At the r2SCAN+SOC level, F6RaRb (Pm-3, No. 200) (uniaxial strain ε = -1% along [001]) shows a computed E_gap of 0.00 eV.
At the r2SCAN level, hexagonal CdSe shows a lowest zone-centre optic mode frequency (negative when imaginary) of 33.98 cm-1.
At the HSE06 level, Al3Bi2GaSb2 (Fmm2, No. 42) (uniaxial strain ε = -3% along [010]) shows a volume of 30.1 Å³ per atom.
At the r2SCAN+D3(BJ) level, AsIS (P21/m, No. 11) (remark: without LO-TO splitting) shows an ω_max(Γ) of 344 cm-1.
According to HSE06+D3(BJ), ZrSn2S4Se2 (P3m1) (-1.5% uniaxial strain along [11-20]) (remark: without LO-TO splitting) has an ω_max(Γ) of 370 cm-1.
At the BEEF-vdW level, GaIr2Mo (P4/mmm, No. 123) shows an E_form of -0.37 eV per atom.
According to HSE06, Cd4PdSr (F-43m, No. 216) has a density of states N(E) averaged over approximately EF ± 0.2 eV of 0.074 states/eV per atom.
At the HSEsol+SOC level, Cl6CsFr2K3 (C2/m, No. 12) (with the lattice vectors of Fr2CsK3Br6) shows a computed E_gap of 5.43 eV.
At the SG4 level, MgHgSe2 (C2/m) shows a computed minimum vertical band gap of 1.080 eV.
At the evGW0@r2SCAN level, MgCd3Se3Te (P3m1) shows a computed E_gap of 1.43 eV.
According to PBEsol, CuNb2OS5 (P1, No. 1) (uniaxial strain ε = +1.5% along [010]) has a computed E_gap of 0.00 eV.
According to HSE06, PtTa2V (P4/mmm, No. 123) has a computed E_gap of 0.00 eV.
According to LDA, tetragonal perovskite O3PbTi ((110) plane strained biaxially by +2%) (remark: doubtful: it relaxed to a cell whose proportions differ from the given one's by over 8%) has an E_strain of 6.362 meV per atom and an average in-plane stress (tensile positive) of 4.198 GPa.
According to r2SCAN+D3(BJ), CdI2-type HfSe2 (uniaxial strain ε = -0.5% along [11-20]) has a unit-cell edge length a of 3.742 Å, a lattice parameter c of 6.205 Å, a crystallographic density Dx of 7.448 g/cm3, a mean nearest-neighbor separation of 2.659 Å, a minimum first-shell coordination distance d_min of Se of 2.659 Å and a maximum distance from Se to its first-shell neighbors of 2.663 Å. Experiment gives unstrained HfSe2 (C6, P-3m1) a = 3.733, c = 6.146 Å. Experiment gives unstrained HfSe2 (P-3m1) a density of 7.46 g/cm³.
At the HSE06 level, NaRhSSe (R3m, No. 160) shows a computed E_gap of 1.76 eV.
According to PBEsol, CdPb2SnTe4 (R-3m, No. 166) has a bulk modulus B of 48 GPa.
According to HISS, NiAs-type ScTe (P63/mmc) (-2% biaxial strain in the (11-20) plane) has a computed E_gap of 0.00 eV.
According to LDA, O4SeSr (I41/a, No. 88) ((001) plane strained biaxially by -1.5%) has a computed minimum vertical band gap of 3.753 eV.
According to r2SCAN+SOC, AuNbTa (P4/nmm, No. 129) has a density of states N(E) averaged over approximately EF ± 0.2 eV of 0.702 states/eV per atom.
At the LDA level, HfIn3N4 (Pm-3m) (+1.6% biaxial strain in the (110) plane) shows a computed E_gap of 0.00 eV.
At the r2SCAN level, Mo2NiRh3 (P-6m2, No. 187) shows a net magnetization of 0.17 μB/atom.
At the PET-OMat-S (machine-learned potential) level, quaternary Heusler CrFeCoGe (F-43m) shows an E_form of -0.07 eV per atom.
At the PBEsol level, CoNb2 (I4/mcm, No. 140) (+3% biaxial (110) strain at constant perpendicular cell length) shows a lowest zone-centre optic mode frequency (negative when imaginary) of 123.3 cm-1.
At the r2SCAN level, AsIPb2 (R3m, No. 160) shows an E_form of -0.43 eV per atom.